DFT results

S4Sc3Y in #65 | DFT-r2SCAN | free-carrier plasma energy without interband screening: 6.23 eV | lowest bare plasma energy over all polarisations: 6.17 eV | energy of the lowest plasmon mode: 2.85 eV | width of the transparency window above the plasmon: 0.00 eV | localised surface plasmon Q factor (−ε_1/ε_2) for 633 nm light: 3.1 | total solar absorptance of an opaque surface: 26 %
Y3AlSe2 in Immm | r²SCAN+rVV10 | free-carrier plasma energy without interband screening: 2.80 eV | lowest bare plasma energy over all polarisations: 2.50 eV | energy of the lowest plasmon mode: 14.00 eV | total solar absorptance of an opaque surface: 54 % | visible transmittance T_vis at a film thickness of 10 nm: 40 % | spectral width of the indefinite-permittivity range: 0.00 eV
Pd6Ag5S in Immm | DFT-r2SCAN | free-carrier plasma energy without interband screening: 3.28 eV | lowest bare plasma energy over all polarisations: 3.01 eV | localised surface plasmon Q factor (−ε_1/ε_2) for 633 nm light: 0.33 | total solar absorptance of an opaque surface: 40 % | visible transmittance T_vis at a film thickness of 10 nm: 28 % | spectral width of the indefinite-permittivity range: 0.00 eV
Fe2P2Sc in #139 | DFT-r2SCAN | free-carrier plasma energy without interband screening: 3.88 eV | lowest bare plasma energy over all polarisations: 3.34 eV | energy of the lowest plasmon mode: 20.59 eV | total solar absorptance of an opaque surface: 49 % | visible transmittance T_vis at a film thickness of 10 nm: 31 % | spectral width of the indefinite-permittivity range: 0.00 eV